Calculated properties

* GaGe2SbTe6 in P-31c: r2SCAN+rVV10 volume 31.0 Å³ per atom
* chalcopyrite BeGeAs2: r2SCAN+rVV10 energy of formation -0.24 eV per atom
* CaAu4Zn2 in I4/mmm, no. 139: r²SCAN volume 18.2 Å³ per atom
* Ca4CoHf6Ti5O27F in P1, no. 1: r2SCAN+rVV10 shear modulus 91 GPa, Young's modulus 233 GPa
* Rb2Cu2TiTe4 in P4_2/mcm, no. 132: r2SCAN+rVV10 calculated band gap 1.04 eV
* LiSrAs in F-43m, temperature: 300, grain: 50: Boltzmann equation in PET-MAD, on a structure that the potential relaxed and DFT didn't mean width of the phonons, as a share of their frequency, at 300 K by the Boltzmann equation in a learned potential 54.41 %
* NaCdPO4 in Pnma, gap: G0W0: G0W0@r2SCAN calculated least direct gap by G0W0, before the exciton 6.17 eV
* In2PbSnBi2 in P-6m2, no. 187: r²SCAN volume 30.0 Å³ per atom
* Ca4GeN4 in I-4, no. 82: r2SCANh calculated least direct gap 1.29 eV, density 2.78 g/cm³, energy above competing phases 333 meV/atom
* HfSnS3 in P2_1/c, no. 14: r2SCAN+rVV10 density 5.73 g/cm³, energy above competing phases 38 meV/atom, cohesive energy 5.14 eV/atom [expt.: HfSnS3 (orthorhombic, Pnma): density = 5.578 g/cm³ (calculated from X-ray cell)]
* ScBe6C4 in R-3m, no. 166: r²SCAN volume 7.8 Å³ per atom
* Zn2O(TeO3) in P2_13, no. 198: HSE volume 13.8 Å³ per atom